Computed values

4-atom Bi cluster on the W(110) surface (putative global minimum, unreacted with the surface) was studied in DFT (PBEsol) (remark: the same calculation in r2SCAN+rVV10 missed its lab check; a larger cell may hold a lower, longer shape), where its binding energy per atom relative to isolated adatoms (positive = bound) equals -0.09 eV, its energy cost of splitting off one atom as an isolated adatom equals -0.14 eV, its mean adsorption energy per atom relative to free atoms (positive = exothermic) equals 4.56 eV and its binding energy relative to separate adsorbed clusters of 2 and 2 atoms (positive if bound) equals -0.18 eV.

Within r2SCAN meta-GGA, Sc-doped wurtzite GaN with Sc on 25% of cation sites (cell relaxed to zero stress, single Ga36Sc12N48 SQS, all units switched together via the layered hexagonal phase) is found to have a spontaneous polarization Ps (half the switched charge along c) of 121.1 μC cm⁻².

L12 Pt3In (Pm-3m) (r2SCAN structure) was studied in HSE06 hybrid DFT, where its ρλ at constant λ equals 10.2 ×10⁻¹⁶ Ω m².

Within CCSD(T)//PBE0-D3(BJ), the gas-phase reaction SeCl(NCO) → SeCl + NCO (remark: not checked against measurements) is found to have a bond-breaking enthalpy at 298 K of 238.1 kJ/mol.

A surface Ru atom (bonded to 6 Al and 4 Ru, and to Si of the adsorbate; 0.1 Å above the adsorbate-free surface's top heavy atom; one of 2 alike) beside intact adsorbed SiH2 on bare (110) face of RuAl (surface concentration Γ = 1.00 nm⁻²) was studied in RPBE ΔSCF on r2SCAN+rVV10 geometries (remark: its lab check passed, but had no case like this; at best metastable, as a reacted form is lower), where its Ru 3d5/2 chemical shift referenced to the substrate's own Ru 3d5/2 line equals 0.11 eV.

Within RPBE, diffusion of the Co self-interstitial along the coincidence interface of CoAl(110) with Si-terminated 3C-SiC(111) (8:11 heterointerface supercell, azimuthal angle 12.4°, misfit strain of 3.1% and -3.3% accommodated in SiC) (remark: the same calculation in r2SCAN missed its lab check; an idealized interface; the host has moments that may be an artifact; not relaxed in its magnetic state; the interface was relaxed in a higher electronic state) is found to have a migration barrier Em, [001] direction of 1.97 eV, a migration barrier Em, [1-10] direction of 1.86 eV, a minimum migration barrier over directions, relative to the bulk value of 1.43 eV and a migration barrier in the easiest direction minus the bulk's, plus the segregation energy of -2.95 eV.

Within r2SCAN+rVV10, (In, Nb) co-doped monoclinic ZrO2 (P21/c) with 6.25% In and 6.25% Nb on the cation sites (fully relaxed, single Zr28In2Nb2O64 SQS) is found to have a mean BEC of In of 3.72 e, a mean BEC of Zr of 5.32 e, a mean BEC of Nb of 6.31 e and a mean BEC of O of -2.64 e.

Within rev-vdW-DF2, the decomposition of adsorbed BO to adsorbed atomic B and O on silicon-terminated PtSi(011) (b < a < c axis convention) is found to have a TS B···O distance (bond cleavage) of 2.49 Å, an absolute value of the transition-state imaginary frequency, frozen slab of 203 cm⁻¹, a Bader charge on the adsorbate in the transition state (net) of -1.44 e and a ZPE difference between transition state and initial state of -0.05 eV.

Within ωB97M-V/SMD//B3LYP-D4, the silicon nitride wet-etch step in which water, aided by H3PO4, cleaves the Si–N bond of Si(OH)2-NH in the ring cluster model Si(OH)2NH(SiH2NH)3 in aqueous solution (associative attack at 1 molar etchant, with 3 more water molecules included explicitly) (remark: this method missed its lab check) is found to have a relative Gibbs energy of the post-reaction complex (25 °C, separated reactants as zero) of -17.3 kJ/mol.

gaseous RhH(OH)Cl(PF3) was studied in ωB97X-D3(BJ) (remark: a species has a lower, rearranged form), where its electric dipole moment equals 2.79 D.

Within HSE06 hybrid DFT, an O vacancy holding one H in amorphous Ga-Zn oxide (Ga:Zn = 1:1) (remark: a learned potential made the glass; not checked against measurements) is found to have a site-to-site standard deviation of the H incorporation energy into the vacancy from H2 gas, per H, q = 0 (empty) and q = +1 (filled), EF at the CBM of 0.28 eV and a site-to-site standard deviation of the H incorporation energy into the vacancy from H2 gas, per H, q = +2 (empty) and q = +1 (filled), EF at the CBM of 0.56 eV.

the reaction BBr2* → BBr* + Br* on Mo(321) was studied in optB88-vdW//rev-vdW-DF2 (remark: the same calculation in rev-vdW-DF2 missed its lab check), where its Ea from the adsorbed reactant equals 0.04 eV.

MoO2Cl2 adsorbed on a full inhibitor layer of aniline (bound by aniline + OH* → C6H6N* + H2O; 2.7 per nm²), less one molecule per cell, on amorphous TiO2 with 4.1×10¹⁴ OH/cm² (A = 1.46 nm² per cell) was studied in transition-state theory on HSE06-D3(BJ)//r2SCAN+rVV10 (remark: not checked against measurements; one patch of a glass that a learned potential made; with estimated vibrations), where its Arrhenius desorption activation energy of the intact molecule at 400 °C equals 1.54 eV, its log10 k_des (k_des in s⁻¹) for desorption of the intact molecule at 250 °C equals 3.0, its log10 k_des (k_des in s⁻¹) for desorption of the intact molecule at 400 °C equals 6.4 and its log10 k_des (k_des in s⁻¹) for desorption of the intact molecule at 550 °C equals 8.4.

The reaction AsH2* + H* → AsH* + H2(g) (elimination from an adsorbed fragment; the group's H leaves with the other site's H) at two neighbouring rebonded atoms at a step's foot (Si-AsH2 and Si-H) on otherwise H-saturated Si(001)(2×1) containing rebonded SB steps (A = 4.73 nm² per surface cell) was studied in HSE06-D3(BJ)//r2SCAN+rVV10 (remark: not checked against measurements; the path's product lies well above the lowest), where its reaction energy, final state = products on the surface before desorption equals 2.03 eV.

Within ωB97M-V/SMD//B3LYP-D4, the aqueous cleavage of the Si-H bond of Si(OSiH3)(SiH3)(OH)-H (a cluster model of silicon with oxygen) by water (competing associative path, not the lowest found, 3 extra explicit waters, pure water) (remark: this method missed its lab check) is found to have an overall free-energy barrier ΔG‡ (25 °C, largest climb from the reactants or any earlier minimum) of 97.0 kJ/mol.

Within ωB97M-V//ωB97X-D3(BJ), the breakup of free GaCl2(NH3)⁻ (a cluster of weakly interacting fragments) into the GaCl2⁻ anion and neutral NH3 (remark: not checked against measurements) is found to have an E_diss at 0 K of 0.27 eV.